{"compound": "Na4Cu(P3O9)2·4H2O", "space_group": "#2", "method": "r2SCAN", "gap slope with pressure [meV/GPa]": -101, "calculated gap slope with log volume [eV]": 3.58, "calculated least direct gap slope with log volume [eV]": 3.46, "hydrostatic bulk modulus [GPa]": 35.6}
{"compound": "La2Co2Ga", "space_group": "Immm", "method": "r2SCAN", "states at the Fermi level per eV per atom of its element (La 5d)": 0.58, "states at the Fermi level per eV per atom of its element (La 4f)": 0.084, "states at the Fermi level per eV per atom of its element (Co 3d)": 0.73, "states at the Fermi level per eV per atom of its element (Ga 4s)": 0.028, "states at the Fermi level per eV per atom of its element (Ga 4p)": 0.43}